Calculated properties

Within PBEsol, Sc7HfO4N4 in P4/mmm is found to have a G-modulus of 154 GPa and a Young's modulus E of 373 GPa. Within r²SCAN+rVV10, Sn2SiO6 in P2_1 is found to have a formation energy per atom of -2.27 eV per atom. Within r²SCAN+DMFT at 600 K with a fixed double counting, Ni5N in I4/m (double counting: fixed, bands: r2scan, kelvin: 600) is found to have a percentage of magnetic-ion-derived states at the poorer edge of the DMFT gap E_g, reported as 0 if E_g is zero or set by a wide band of 0.00 %. Within r²SCAN+rVV10, the Hg3Cd4Te6I2 (3 1 0) surface in Cm is found to have a surface energy γ of 0.28 J/m². Within r2SCAN, FeCoPt2 in P4/mmm is found to have a cell volume per atom of 13.7 A^3/atom. Within r2SCAN, SrHf2CoP4 in C2/m is found to have a cell volume per atom of 18.6 A^3/atom. Within r2SCAN, KBa3Ir2NbO12 in R3m (remark: the magnetic order is undecided) is found to have a magnetic moment of 0.00 Bohr magnetons per atom. Within G0W0@HSE06 with spin-orbit coupling, antimony arsenide (SbAs) in R-3m (start: HSE06) is found to have a G0W0 class margin of 0.38 eV, a signed inversion gap at the G0W0 level (negative when bands are inverted) of -1.94 eV and a lasting inversion energy from one-shot GW of -0.38 eV. Within r²SCAN+rVV10, Co2RuSb4 in C2/m is found to have a cell volume per atom of 19.1 A^3/atom. YZnAsO in R-3m was studied in r²SCAN+rVV10, where its formation energy per atom equals -2.05 eV per atom. Ag2HfGeO5 in P4/nmm was studied in r2SCAN, where its cell volume per atom equals 14.2 A^3/atom. Li4Ba4BeB29 in P4mm was studied in r2SCAN, where its computed band gap E_g equals 0.00 eV.